Calculated properties

* L12 PdAu3 (Pm-3m), on the r2SCAN structure: RPA cohesive energy 3.43 eV per atom
* beta-GaS (P63/mmc), on the r2SCAN+rVV10 structure: RPA cohesive energy 3.54 eV per atom